Calculated properties

- GeHfN₂ [R3̄m, No. 166]: optB88-vdW lowest zone-center optical phonon frequency (negative if imaginary) -155.2 cm⁻¹
- ordered W₀.₅Mo₀.₅S₂, isolated sheet: MACE-MPA-0 (machine-learned potential) lowest zone-center optical phonon frequency (negative if imaginary) 128.1 cm⁻¹
- Ga₅AlN₆ [P6̄m2, No. 187]: PBE+D3(BJ) lowest zone-center optical phonon frequency (negative if imaginary) -31.04 cm⁻¹
- GeBiSbSe₄ [I4̄m2, No. 119]: DFT (LDA) lowest zone-center optical phonon frequency (negative if imaginary) -109.6 cm⁻¹